First-principles data

Ru(CH2CHCH2)(cod) adsorbed on Ru(0001) (cod: 1,5-cyclooctadiene) was studied in RPBE//rev-vdW-DF2 (remark: the same calculation in rev-vdW-DF2 missed its lab check), where its formation energy, ΔE_form, using solid Ru, CH4 gas and H2 gas as references equals 13.25 eV.
chlorine incorporated in place of oxygen in a low-density amorphous InGaZnO4 network (mass density 4.75 g/cm³) (O site, original bond lengths Ga–O 1.88 Å, In–O 2.10 and 2.22 Å, Zn–O 2.48 Å, EF at the CBM, referenced to ½Cl2 and ½O2) was studied in r²SCAN (remark: a learned potential made the glass; not checked against measurements; one site in one model; may include the glass's own relaxation; in a larger cell the conduction band may take its electrons; includes a lasting rearrangement of the glass), where its energy of formation for charge state -1 equals 2.11 eV.
Rh(C2H4)2Cp adsorbed on Rh(111) precovered with 5.1 O per nm² (1.57 nm² cell) was studied in optB88-vdW//rev-vdW-DF2 (remark: the same calculation in rev-vdW-DF2 missed its lab check on clean surfaces), where its formation energy (against Rh(C2H4)2Cp(g)) equals -1.49 eV and its coverage-induced change in adsorption energy from the clean surface (positive if weaker) equals -0.11 eV.
Within HSE06, oxygen vacancy (V_O) close to the interface between amorphous SiO2 and amorphous InGaZnO4 (model 2) (interface 1, depth 3.2 Å into a-InGaZnO4, CN(Ga) = 2, CN(Zn) = 1, Fermi energy at the a-InGaZnO4 VBM, molecular O2 as reference) (remark: one site in one model; not converged with the cell's size; not checked against measurements) is found to have a formation energy for a defect charge of +1 of 2.02 eV and a formation energy for a defect charge of 0 of 4.01 eV.